We ran r²SCAN on Mo (space group Im-3m) (in hydrostatic tension) (remark: past the first instability in r2SCAN) and found that its volume change (at 6% mean linear strain) is 19.1 %, its volume change (at 8% mean linear strain) is 26.0 %, its volume change (at 10% mean linear strain) is 33.1 %, its volume change (at 12% mean linear strain) is 40.5 %, its volume change (at 14% mean linear strain) is 48.2 % and its volume change (at 16% mean linear strain) is 56.1 %.

We ran rev-vdW-DF2//r2SCAN+rVV10 on the reaction Al* + 3 F* + Si(CH3)3(OCH3)(g) → Al vacancy + AlF2(OCH3)(g) + SiF(CH3)3(g) at a top Al atom (originally bonded to 3 O and 3 F) on (0001) surface of fluorinated α-Al2O3, 15.3 F atoms/nm² (1.37 nm² cell) (remark: r2SCAN+rVV10 missed its lab check on which materials etch) and found that its overall reaction energy per atom removed is 3.97 eV.

When layered hexagonal ZnO doped with 25 cat% Sr, held flat (stress-free, one quasi-random Zn36Sr12O48 cell) is calculated with r2SCAN+rVV10, the mean Bader charge of Zn is 1.27 e, the mean Bader charge of Sr is 1.54 e and the mean Bader charge of O is -1.34 e.

When an As dangling bond (backed by one Al, one Ga and one In) near the interface of Al2O3 on As-terminated In0.5Ga0.5As(001) (1.0 Å into the In0.5Ga0.5As from interface 2, the lower As-terminated (001) face of In0.5Ga0.5As against Al2O3, total charge 0, reaction: As-H + H2O → As-OH + H2) is calculated with r2SCAN+rVV10 (remark: one path at one site in one model; an end point may not be fully relaxed; the end is hardly a minimum; the path dips below its start; not checked against measurements), the reaction energy (final less initial state) is 1.10 eV.

When the I⁻ + AlBrI⁺ ion-pair channel of gas-phase AlBrI2 under electron impact is calculated with ωB97M-V//ωB97X-D3(BJ) (remark: not checked against measurements), the thermochemical threshold energy at 0 K is 7.71 eV.

When the reaction [C6H6N]* + Zr(NMe2)4 → NMe2* + [C6H6N]Zr(NMe2)3* (Zr(NMe2)4 = tetrakis(dimethylamido)zirconium) at a full inhibitor layer of aniline (bound by aniline → C6H6N* + ½ H2; 4.5 per nm²), less one molecule per cell, on clean TiN(100) (1.78 nm² cell) is calculated with rev-vdW-DF2//r2SCAN+rVV10 (remark: not checked against measurements; a product has no bond to the surface, and might desorb; other bonds change too), the reaction energy (from the separated reactants to the adsorbed products) is 0.24 eV.

We ran PBE0-D3(BJ)//ωB97X-D3(BJ) on gaseous LuI2 (name: lutetium diiodide) (remark: not checked against measurements; probably a little low, as the bonds to iodine come out too short) and found that its vertical electron affinity is 1.58 eV and its anion vertical detachment energy is 1.81 eV.

We ran rev-vdW-DF2 on r2SCAN+rVV10 geometries on the reaction Si-C + H2 → Si-H + H-C of one molecule with one Si-C bond in amorphous Si42C10O64 cell representing H-free SiOC with 9 at.% C (at one 1.89 Å bond picked as typical, with the attacked Si bonded to 3 O and 1 C, and the leaving C to 4 Si at angles of 107°, 114° and 117° to the bond) (remark: barely checked against measurements; the glass is a bond-switching model; other bonds change too; probably about 0.2 eV too low, to judge by coupled cluster on molecules) and found that its transition-state energy (relative to the free gas and the empty glass) is 3.17 eV and its activation barrier (from the molecule's lowest state beside the bond) is 3.32 eV.

We ran r2SCAN+rVV10//rev-vdW-DF2 on the elementary step SiH3CH2CHCH2* → CH2CHCH2* + SiH3* on NiSi(111) with mixed Ni/Si termination (remark: not checked against measurements) and found that its reaction energy (each species adsorbed separately) is -1.19 eV.

When wurtzite AlN co-doped with Mg (8.33% of cation sites) and Ti (8.33% of cation sites) ((0001) film at 0% biaxial strain, one quasi-random Al40Mg4Ti4N48 cell, uniform polarization reversal through the layered hexagonal structure) is calculated with r²SCAN (remark: not checked against measurements), the switching barrier is 325.7 meV per formula unit, the energy of the reversed state relative to the start, with the dopants left in place is 5.8 meV per formula unit and the spontaneous polarization (half the charge switched along c) is 128.9 μC/cm².

When (Ga, Ta) co-doped rutile TiO2 with 4 Ga and 4 Ta on Ti sites in 8 formula units (lowest arrangement found, stress-free, space group P-421m, the ideal rutile cell's axes a ≤ b) is calculated with GGA-PBEsol (remark: the same calculation in PBEsol on the r2SCAN+rVV10 structure missed its lab check), the optical permittivity along a is 5.11, the optical permittivity along b is 5.11 and the optical permittivity along c is 5.46.

We ran LAK on r2SCAN geometries on a Ga atom (neighbours O at 1.83, 1.87 and 1.88 Å; H at 1.62 Å; nearest metal Ga at 2.97 Å; 1.62 Å from the defect) at an O vacancy holding one H (charge -1; as H on metal; the missing O was bonded to 1 In, 1 Ga and 2 Zn; nearest metals Ga at 1.9 Å, Zn at 2.0 Å, In at 2.2 Å, Zn at 2.7 Å and Ga at 3.5 Å) in amorphous InGaZnO4 of low density (5.53 g/cm³) (remark: such values missed their lab check; a learned potential made the glass; it may ionize in a larger cell; metals trap two of the electrons, and in HSE06 such forms are almost never as stable as charge +1) and found that its quadrupole coupling C_Q of ⁷¹Ga is 26.0 MHz and its field-gradient asymmetry η is 0.68.